Simulation summary

## rhombohedral Mn2O3 in R-3
r2SCAN+U results
ρ: 5.11 g/cm³
energy above the convex hull of competing phases: 29 meV atom⁻¹
measured: Mn2O3 (Ia-3): density = 4.81 g/cm³ (given as specific gravity)

## triclinic CrFeNi2 in P-1
DFT (r2SCAN) results
ρ: 8.08 g/cm³
energy above the convex hull of competing phases: 65 meV atom⁻¹
crystal binding energy relative to isolated atoms: 4.39 eV atom⁻¹
D(E_F): 0.64 per eV per atom

## rhombohedral Co2IrSn in R-3m
DFT (r2SCAN) results
ρ: 11.72 g/cm³
energy above the convex hull of competing phases: 50 meV atom⁻¹
crystal binding energy relative to isolated atoms: 5.04 eV atom⁻¹
D(E_F): 0.68 per eV per atom

## manganite (MnO(OH))
r2SCAN+U results
ρ: 4.28 g/cm³
energy above the convex hull of competing phases: -18 meV atom⁻¹
measured: density = 4.3 g/cm³ (monoclinic, 298 K)

## PAt3O4 in Fdd2
r2SCAN+rVV10 results
ρ: 5.44 g/cm³
energy above the convex hull of competing phases: 27 meV atom⁻¹

## monoclinic CO2 in P21
optB86b-vdW results
ρ: 2.20 g/cm³
energy above the convex hull of competing phases: 245 meV atom⁻¹
measured: CO2 (solid, Pa-3): density = 1.627 g/cm³ (143 K)

## Ta3Ir3Bi2 in Amm2
r2SCAN+rVV10 results
ρ: 15.50 g/cm³
energy above the convex hull of competing phases: 200 meV atom⁻¹
crystal binding energy relative to isolated atoms: 6.90 eV atom⁻¹
D(E_F): 0.78 per eV per atom

## triclinic Sc3Se5 in P-1
r2SCAN+rVV10 results
ρ: 4.48 g/cm³
energy above the convex hull of competing phases: 40 meV atom⁻¹
crystal binding energy relative to isolated atoms: 5.08 eV atom⁻¹

## orthorhombic ZrBi2 in Pnnm, non-spin-polarized
r2SCAN+rVV10 results
ρ: 10.49 g/cm³
crystal binding energy relative to isolated atoms: 4.08 eV atom⁻¹
D(E_F): 0.21 per eV per atom

## cubic Ni2MoO4 in Fd-3m
r2SCAN+U results
ρ: 6.05 g/cm³
energy above the convex hull of competing phases: 113 meV atom⁻¹

## triclinic Ru2O3(SO3) in P-1
r2SCAN+rVV10 results
ρ: 5.04 g/cm³
energy above the convex hull of competing phases: 110 meV atom⁻¹
crystal binding energy relative to isolated atoms: 4.84 eV atom⁻¹

## Be4MnO5 in P21
r2SCAN+U results
ρ: 3.65 g/cm³
energy above the convex hull of competing phases: 91 meV atom⁻¹

## SrReO3 in Pnma
DFT (r2SCAN) results
ρ: 8.58 g/cm³
energy above the convex hull of competing phases: 62 meV atom⁻¹
crystal binding energy relative to isolated atoms: 5.88 eV atom⁻¹

## hexagonal ordered Sc0.8Al0.2N in P63/mmc
DFT (r2SCAN) results
ρ: 4.25 g/cm³
energy above the convex hull of competing phases: 158 meV atom⁻¹
crystal binding energy relative to isolated atoms: 6.28 eV atom⁻¹

## monoclinic MgZnHfGeO6 in P21/c, non-spin-polarized
DFT (r2SCAN) results
ρ: 5.94 g/cm³
crystal binding energy relative to isolated atoms: 5.60 eV atom⁻¹

## Na2GaBO4 in P-1
DFT (r2SCAN) results
ρ: 3.83 g/cm³
crystal binding energy relative to isolated atoms: 5.00 eV atom⁻¹

## triclinic Cu2MoTe5 in P1
r2SCAN+rVV10 results
ρ: 6.74 g/cm³
energy above the convex hull of competing phases: 86 meV atom⁻¹
crystal binding energy relative to isolated atoms: 3.41 eV atom⁻¹
D(E_F): 0.26 per eV per atom

## monoclinic Rh2SbTe6 in P21
r2SCAN+rVV10 results
ρ: 7.83 g/cm³
energy above the convex hull of competing phases: 43 meV atom⁻¹
crystal binding energy relative to isolated atoms: 3.60 eV atom⁻¹

## monoclinic CaGa5Si3 in P21/m
DFT (r2SCAN) results
ρ: 4.27 g/cm³
energy above the convex hull of competing phases: 36 meV atom⁻¹
crystal binding energy relative to isolated atoms: 3.56 eV atom⁻¹
D(E_F): 0.06 per eV per atom

## monoclinic NiCu2GeP4 in P21
r2SCAN+rVV10 results
ρ: 5.09 g/cm³
energy above the convex hull of competing phases: 65 meV atom⁻¹
crystal binding energy relative to isolated atoms: 4.11 eV atom⁻¹
D(E_F): 0.30 per eV per atom

## CsCuMoS4 in I-4
DFT (r2SCAN) results
ρ: 3.67 g/cm³
energy above the convex hull of competing phases: -14 meV atom⁻¹
crystal binding energy relative to isolated atoms: 4.05 eV atom⁻¹

## monoclinic Ti3SiO6 in C2
r2SCAN+U results
ρ: 4.24 g/cm³
energy above the convex hull of competing phases: 51 meV atom⁻¹

## triclinic Au2CmBr5 in P-1
r2SCAN+rVV10 results
ρ: 7.50 g/cm³
energy above the convex hull of competing phases: 13 meV atom⁻¹
crystal binding energy relative to isolated atoms: 3.47 eV atom⁻¹

## Y9Sb7O24 in R3
DFT (r2SCAN) results
ρ: 5.34 g/cm³
energy above the convex hull of competing phases: 145 meV atom⁻¹
crystal binding energy relative to isolated atoms: 5.80 eV atom⁻¹